First-principles data

Compound	Space group	System	Theory	Remark	Result
RuAlC	P21/m	-	GGA-PBEsol	-	density of states N(E) averaged over approximately EF ± 0.4 eV 0.358 states/eV per atom
monoclinic Ni₂YbO₄	No. 12	-	r²SCAN	-	density of states N(E) averaged over approximately EF ± 0.4 eV 0.698 states/eV per atom
tetragonal Ni₂NpSi₂	No. 139	biaxial ε∥ = +2.25%, (110) plane	GGA-PBEsol	doubtful: the average over energy may be far from the value at the Fermi level itself, and can even change the other way	density of states N(E) averaged over approximately EF ± 0.4 eV 1.649 states/eV per atom
monoclinic CoAl₇MoRu₂	No. 8	-	GGA-PBEsol	-	density of states N(E) averaged over approximately EF ± 0.4 eV 0.529 states/eV per atom; near-EF spin polarization -33.62 %; shear modulus (VRH average) 69.92 GPa; Hill-averaged Young's modulus 183.2 GPa; maximum site-projected spin moment 1.099 μB; Poisson's ratio (Voigt–Reuss–Hill average) 0.310